First-principles data

m-HfO2, copper at an interstitial site neighboring sulfur substituting for oxygen, charge +1, on the O site with 3 Hf at 2.04 to 2.14 Å, atom: Cu with 4 O at 1.99 to 2.56 Å, 1 S at 2.20 Å and 3 Hf at 2.60 to 2.78 Å, part of the defect; r²SCAN; ground-state Bader charge of Cu: 0.57 e
bare Cu(111) surface, surface Cu atom (bonded to 9 Cu, and to C of the adsorbate; 0.1 Å above the adsorbate-free surface's top heavy atom; one of 6 alike) beside the adsorbed product of the step Co(C5H5)(CO)* → Co(C5H5)* + CO* (earlier: CoCp(CO)2 dissociates at its bond to CO), areal coverage of 1.14 per square nanometer; r2SCAN on r2SCAN+rVV10 geometries (remark: may be in another magnetic state; the product may have lower forms); Bader charge on Cu in the ground state: 0.11 e; Bader atomic charge q(Cu) in the core-hole final state, hole charge counted: 0.57 e; range of initial-state Cu 2p3/2 core-level shifts among like atoms (max − min): 0.10 eV